Simulation summary

1T-VTe2 (space group P-3m1), -4.5% biaxial strain in the (0001) plane, other dimensions held
functional: MS0
density of states N(E) averaged over approximately EF ± 0.2 eV: 0.485 states/eV per atom
Fermi velocity averaged over the Fermi surface: 3.345 10⁵ m/s
spin polarisation of the electronic states near the Fermi level: 56.81 %
maximum atom-resolved spin moment: 1.472 μB